crystal	space group	case	functional	result
rhombohedral Zr3N4	R-3m	+0.8% biaxial strain in the (0001) plane	DFT (LDA)	elastic strain energy 2.205 meV atom⁻¹; average of the two in-plane principal stresses (tension taken as positive) 3.671 GPa
orthorhombic ordered Cd0.25Zn0.75S	Amm2	-0.8% biaxial strain in the (001) plane	Stillinger-Weber (force field)	elastic strain energy 0.983 meV atom⁻¹; average of the two in-plane principal stresses (tension taken as positive) -0.927 GPa
RbBrF2	P63/mmc	-1% biaxial strain in the (0001) plane	DFT-r2SCAN	elastic strain energy 0.315 meV atom⁻¹; average of the two in-plane principal stresses (tension taken as positive) -0.186 GPa
α-cristobalite SiO2	P41212	+2% biaxial strain in the (110) plane	DFT-r2SCAN	elastic strain energy 1.535 meV atom⁻¹; average of the two in-plane principal stresses (tension taken as positive) 0.830 GPa
orthorhombic B4P3Sb	Amm2	+1.5% uniaxial strain along [100], other dimensions held	DFT-PBEsol	elastic strain energy 2.947 meV atom⁻¹; uniaxial stress σ (positive in tension) 4.804 GPa
PbO	Pnma	-1% biaxial strain in the (100) plane	r2SCAN+rVV10	elastic strain energy 0.924 meV atom⁻¹; average of the two in-plane principal stresses (tension taken as positive) -0.799 GPa
tetragonal In2Al2SbAs3	P-4m2	+1.5% uniaxial strain along [001], other dimensions held	DFT (LDA)	elastic strain energy 1.611 meV atom⁻¹; uniaxial stress σ (positive in tension) 1.293 GPa
orthorhombic ordered In0.5Al0.5N	Pmc2_1	-2.4% biaxial strain in the (010) plane	r2SCAN-L	elastic strain energy 15.26 meV atom⁻¹; average of the two in-plane principal stresses (tension taken as positive) -7.678 GPa
famatinite Cu3SbS4	I-42m	+0.8% biaxial strain in the (100) plane	DFT-HSE06	elastic strain energy 0.641 meV atom⁻¹; average of the two in-plane principal stresses (tension taken as positive) 0.646 GPa
cubic Cu7Ge	Fm-3m	+2.25% shear strain between [110] and [001]	GFN1-xTB (tight binding)	elastic strain energy 0.657 meV atom⁻¹; shear stress τ 0.596 GPa
rhombohedral Al3B2As5	R3m	-2.4% biaxial strain in the (10-10) plane	MS0	elastic strain energy 15.28 meV atom⁻¹; average of the two in-plane principal stresses (tension taken as positive) -5.414 GPa
monoclinic BiSBr	P2_1/m	+1.6% biaxial strain in the (100) plane	MACE-MPA-0+D3(BJ) (machine-learned potential)	elastic strain energy 2.241 meV atom⁻¹; average of the two in-plane principal stresses (tension taken as positive) 0.724 GPa
cubic TaNiGa	F-43m	+1% biaxial strain in the (001) plane	TPSS	elastic strain energy 2.815 meV atom⁻¹; average of the two in-plane principal stresses (tension taken as positive) 3.093 GPa
Be2SSe	P-4m2	-1% biaxial strain in the (100) plane	SCAN	elastic strain energy 2.196 meV atom⁻¹; average of the two in-plane principal stresses (tension taken as positive) -2.097 GPa
beta-HgS	F-43m	-1% uniaxial strain along [001]	SCAN	elastic strain energy 0.181 meV atom⁻¹; uniaxial stress σ (positive in tension) -0.191 GPa
cubic Ti6IrBi	Pm-3	+0.5% biaxial strain in the (001) plane	PET-OMat-S (machine-learned potential)	elastic strain energy 0.664 meV atom⁻¹; average of the two in-plane principal stresses (tension taken as positive) 1.188 GPa